Calculated properties

H2 adsorbed on a full inhibitor layer of ethanethiol (bound by EtSH → C2H5S* + ½ H2; 6.3 per nm²) on bare Ru(0001) (1.57 nm² cell) was studied in RPBE//r2SCAN+rVV10 (remark: r2SCAN+rVV10 missed its lab check on layers' densities and losses), where its molecular E_ads, negative for exothermic adsorption equals 0.03 eV. the gas-phase silylation Ru(C2H5)Cp(CO)2 + Si2H6 → Ru(SiH3)Cp(CO)2 + SiH3CH2CH3 was studied in ωB97M-V//ωB97X-D3(BJ) (remark: not checked against measurements), where its enthalpy change from reactants to products at 298 K equals -124.4 kJ/mol, its reaction Gibbs energy ΔrG at 100 °C and 1 bar equals -127.8 kJ/mol, its reaction Gibbs energy ΔrG at 200 °C and 1 bar equals -128.6 kJ/mol, its reaction Gibbs energy ΔrG at 300 °C and 1 bar equals -129.4 kJ/mol and its reaction Gibbs energy ΔrG at 400 °C and 1 bar equals -130.2 kJ/mol. Within r2SCAN, an added Sn atom in a-SiCN:H (H content 39 at.%) (q = +2, average of the lowest-energy sites of the cells) (remark: the glass is a bond-switching model) is found to have a net Bader charge of Sn of 1.17 e and a net magnetic moment (spin) of 0 Bohr magnetons. An O atom (neighbours Ga at 1.98 Å (which has 4 O), Zn at 2.01 Å (4 O), In at 2.09 Å (5 O), Zn at 2.22 Å (5 O); 2.31 Å from the defect) at an O vacancy holding one H (charge -1; as H on metal; the missing O was bonded to 2 In and 1 Ga; nearest metals In at 1.4 Å, In at 2.1 Å, Ga at 2.7 Å, Ga at 3.2 Å and Zn at 3.2 Å) in low-density amorphous InGaZnO₄ (5.53 g/cm³) was studied in r2SCAN ΔSCF (remark: not checked against measurements; a learned potential made the glass; it may ionize in a larger cell; metals trap two of the electrons, and in HSE06 such forms are almost never as stable as charge +1; without the cell's charged background, about 0.2 eV higher per unit of positive charge), where its O 1s core-level binding energy shift relative to the O average in the defect-free film equals -0.56 eV. Within transition-state theory on optB88-vdW//r2SCAN+rVV10, the reaction Ru(tmm)(CO)3 → Ru(tmm)(CO)2* + CO* (Ru(tmm)(CO)3 = tricarbonyl(trimethylenemethane)ruthenium) at a full inhibitor layer of pyrrole (bound by pyrrole → C4H4N* + ½ H2; 3.9 per nm²) on TiN(100) (clean surface) (at a gas pressure of 10 Pa, in a 1.78 nm² simulation cell) (remark: not checked against measurements; from a constrained structure, not a true saddle; the inhibitors move aside, over an unknown barrier; with estimated vibrations) is found to have an Arrhenius Ea of the reaction from the adsorbed state at 250 °C of 1.97 eV, a log k (base 10, k in s⁻¹) for the surface reaction from the adsorbed state at 250 °C of -5.9, a log10(k_rev/s⁻¹) at 250 °C of 7.1 and a log₁₀ of the forward reaction rate per surface site (s⁻¹) at 250 °C, back reaction ignored of -10.3. Within CCSD(T)//ωB97X-D3(BJ), the reaction GeF(NH₂)₂(g) + e⁻ → GeF(NH₂)(g) + NH₂⁺(g) + 2e⁻ (remark: not checked against measurements) is found to have a thermochemical reaction threshold ΔE(0 K) of 12.48 eV. adsorbed atomic aluminum on Al/Ir-terminated IrAl(110) (lateral cell area: 1.02 nm²) was studied in RPBE//rev-vdW-DF2 (remark: not checked against measurements; lies above a mixture of thinner and denser layers in rev-vdW-DF2), where its average formation energy per adsorbate at a coverage of 5.9 nm⁻², relative to bulk Al equals -0.44 eV and its average formation energy per adsorbate at a coverage of 7.8 nm⁻², relative to bulk Al equals -0.40 eV. Within HSE06 (partly with r2SCAN force constants) + T-matrix and Boltzmann transport, Hᵢ in zinc-blende BP (space group F4̄3m) (1×10²⁰ cm⁻³ of defects in the -1 charge state, neglecting phonon-carrier scattering) (remark: the same calculation in r2SCAN missed its lab check on dopants that give free carriers; from a small supercell, whose images affect the defect strongly) is found to have a LTC at 300 K with the defect modelled as massless and altering only the interatomic force constants of 325 W/(m K). The reaction [C2H5S]* + MoO2Cl2 → Cl* + [C2H5S]MoO2Cl at a full inhibitor layer of ethanethiol (bound by EtSH + OH* → C2H5S* + H2O; 4.5 per nm²), less one molecule per cell, on OH-terminated amorphous Al₂O₃ (7.2 OH nm⁻²) (at a gas pressure of 10 Pa, in a 1.11 nm² simulation cell) was studied in transition-state theory on ωB97M-V//r2SCAN+rVV10 (remark: not checked against measurements; one patch of a glass that a learned potential made; the slab has a lower form; with estimated vibrations), where its common logarithm of the net per-site reaction rate in s⁻¹ at 250 °C, competition from other reactions ignored equals 2.3, its common logarithm of the net per-site reaction rate in s⁻¹ at 400 °C, competition from other reactions ignored equals 1.4 and its common logarithm of the net per-site reaction rate in s⁻¹ at 550 °C, competition from other reactions ignored equals 0.8. Off-center F on Al's site in Ni2Al3 (space group P-3m1) (the 1a Al site) was studied in PBEsol + defect scattering theory (remark: not checked against measurements), where its orientationally averaged specific residual resistivity (dilute limit) equals 23.9 μΩ cm per at.%. The reaction Ru(dmbd)(CO)2* + H2 → RuH(CO)2(dmbd·H)* (and then RuC8H12O2 leaves to the gas) on a-TiO₂ surface terminated by OH (4.1 nm⁻²), with Ru(dmbd)(CO)₂ chemisorbed through loss of CO from Ru(dmbd)(CO)₃ (at a gas pressure of 10 Pa, in a 1.46 nm² simulation cell) was studied in transition-state theory on HSE06-D3(BJ)//r2SCAN+rVV10 (remark: not checked against measurements; a lower path may exist; an upper limit; one patch of a glass that a learned potential made; the saddle may be that of another motion), where its common logarithm of the net per-site reaction rate in s⁻¹ at 150 °C, competition from other reactions ignored equals -3.1, its common logarithm of the net per-site reaction rate in s⁻¹ at 250 °C, competition from other reactions ignored equals -1.4, its common logarithm of the net per-site reaction rate in s⁻¹ at 350 °C, competition from other reactions ignored equals -0.3 and its common logarithm of the net per-site reaction rate in s⁻¹ at 450 °C, competition from other reactions ignored equals 0.6. Within PBEsol, polar orthorhombic (Pca21) ZrO₂ with Al on 6.25% of the cation sites and compensating vacancies on 1.56% of the O sites ((001) epitaxial film, biaxial strain of -2%, alloy modelled by one Zr₃₀Al₂O₆₃ SQS, spatially uniform switching via a tetragonal structure) (remark: the same calculation in r2SCAN+rVV10 missed its lab check; real films switch at far lower fields) is found to have an intrinsic switching field from the maximum slope of the energy path, forward of 10.7 MV/cm and an intrinsic coercive field from the maximum slope of the switching path, backward of 7.3 MV/cm. Within B2GP-PLYP-D3(BJ)//ωB97X-D3(BJ), the gas-phase dissociative ionization e⁻ + CHF2CF2CH2F → CHF2CFCH2F + F⁺ + 2 e⁻ (parent molecule: 1,1,2,2,3-pentafluoropropane) (remark: this method's mean absolute error is over its lab check's limit) is found to have a thermochemical reaction threshold ΔE(0 K) of 22.30 eV. Within CCSD(T)//ωB97X-D3(BJ), the gas-phase dissociation SiH2(OEt)2 → SiH(OEt)2 + H (remark: not checked against measurements) is found to have a bond dissociation energy at 0 K of 4.07 eV. Within HSE06 on r2SCAN geometries, sulfur-doped GaAs (F-43m) with a dopant concentration of 6.9×10²⁰ atoms/cm³ (3.12% of the arsenic replaced) (neutral dopants arranged periodically, fixed undoped r2SCAN cell, without spin-orbit interaction) (remark: this method missed its lab check; the sampled k-points may miss some valleys) is found to have a height of the Fermi level above the valence band top of 1.962 eV, an increase in the optical gap ΔEg,opt of 0.713 eV, an electron effective mass from the plasma frequency of 0.208 mₑ and a ħω_p of 2.13 eV. the pre-reaction adduct of CH₃C(O)OH with the NHSiH₂NHSiH₂ ring en route to CH₃C(O)OSiH₂NHSiH₂NH₂ in the gas phase (singlet; second reactant: a molecular model of a silazane ring of two Si; surface modeled: silicon nitride) was studied in ωB97X-D3(BJ), where its distance between the Si and O atoms that become bonded in the reaction equals 2.73 Å and its Mayer bond order for the silicon–oxygen bond established in the course of the reaction equals 0.09. A Si atom (bonded to 4 Si) of gaseous neopentasilane (Si5H12) (isolated molecule) was studied in PBEsol ΔSCF on r2SCAN+rVV10 geometries, where its EB(Si 2p3/2) (E_vac = 0, calibrated to one experimental line) equals 105.72 eV and its shift in Si 2p3/2 core ionisation energy relative to silicon attached to 4 H in SiH₄ gas equals -1.38 eV. Within rev-vdW-DF2, the reaction CH3Cl* → CH3* + Cl* on Rh(211) (remark: this method missed its lab check) is found to have an activation energy from the adsorbed reactant of 0.52 eV and a transition-state energy referenced to the vapor-phase reactant of -0.35 eV. BCl₃* → BCl₂* + Cl* on Mo(321) was studied in optB88-vdW//rev-vdW-DF2 (remark: the same calculation in rev-vdW-DF2 missed its lab check; a reactant or product has no intact minimum), where its activation energy from the adsorbed reactant equals 0.03 eV and its transition-state energy referenced to the vapor-phase reactant equals -2.30 eV. SiF₃/t-WSi₂(112) (Si-terminated) was studied in RPBE//rev-vdW-DF2 (remark: the same calculation in rev-vdW-DF2 missed its lab check), where its E_form (ref. HF(g), SiH₄(g), H₂(g)) equals -3.98 eV. Within r2SCAN+rVV10, ytterbium-doped wurtzite GaN (4.17% of cation sites) (unstressed, one Ga₄₆Yb₂N₄₈ SQS, uniform polarity inversion across the flat-layer hexagonal state) is found to have a mean displacement of the anion sublattice relative to the cation sublattice of 1.273 Å and an anion effective charge Z_eff averaged over its displacement of -2.97 e. Within transition-state theory on optB88-vdW//r2SCAN+rVV10, tetrakis(dimethylamido)hafnium adsorbed on a full inhibitor layer of 3-hexyne (bound by hexyne → C6H9* + H*; 2.6 per nm²) on bare C54 TiSi₂(001) surface (at a gas pressure of 10 Pa, in a 1.57 nm² simulation cell) (remark: not checked against measurements; the slab has a lower form; with estimated vibrations) is found to have a log10 of the equilibrium fractional coverage of the molecular (non-dissociated) precursor state at 250 °C, ignoring its reactions of -8.1. a peroxide O-O dimer (self-trapped holes, defect charge +2) in amorphous Ga-Zn-O (1:1 Ga:Zn) (residing within a few Å of oxygen at the upper edge of the valence band, initially 1.91, 1.99, 2.02 and 2.05 Å from its bonded zinc atoms) was studied in HSE06 (relaxed in HSE06) (remark: a learned potential made the glass; not checked against measurements, and a related check on crystals missed; one site in one model), where its U_eff equals -0.46 eV. Ir(Si) in c-Si (charge 0, spin 1/2, about C3v symmetry, nucleus: Ir with 4 Si at 2.31 to 2.34 Å, part of the defect and with the most spin) was studied in HSE06, where its Voronoi spin population of the atom equals 0.251 electrons, its s contribution to the site's PAW-sphere spin magnetisation equals 0.001 electrons, its p contribution to the site's PAW-sphere spin magnetisation equals 0.022 electrons and its d-orbital spin population in the atom's PAW sphere equals 0.094 electrons.